When Rh3Pb (Pm-3m) is calculated with r2SCAN meta-GGA, the formation energy is 0.1 eV per atom.
We ran r2SCAN meta-GGA on Cu6P2S (No. 164) and found that its formation energy is -0.1 eV per atom.
Experimentally, CeSi2 (I41/amd) has a formation enthalpy of -50 kcal/mol (298 K). When cerium disilicide (CeSi2) (No. 141) is calculated with r2SCAN meta-GGA, the formation energy is -0.7 eV per atom.
We ran DFT-LDA on Ga3Pd2Y (No. 191) and found that its formation energy is -0.8 eV per atom.
When C2La2S (No. 12) is calculated with DFT (PBEsol), the formation energy is -1.0 eV per atom.
We ran r2SCAN meta-GGA on CsNbO8P2 (No. 15) and found that its formation energy is -2.6 eV per atom.
We ran r2SCAN+rVV10 on Ca3IrCl3 (Pm-3m) and found that its formation energy is -1.8 eV per atom.
When CsS4Y3 (No. 166) is calculated with r2SCAN meta-GGA, the formation energy is -2.2 eV per atom.
We ran r2SCAN meta-GGA on Al2LaO6Y (No. 155) and found that its formation energy is -3.6 eV per atom.
In experiments on SrSeO3 (phase not stated), the formation enthalpy is -2.172 eV/atom (298 K). We ran r2SCAN meta-GGA on strontium selenite (SrSeO3) (No. 62) and found that its formation energy is -2.0 eV per atom.
We ran DFT (PBEsol) on CuNi2InS4 (I-42m) and found that its formation energy is -0.4 eV per atom.
We ran r2SCAN meta-GGA on AuS7SnTb3 (No. 173) and found that its formation energy is -1.6 eV per atom.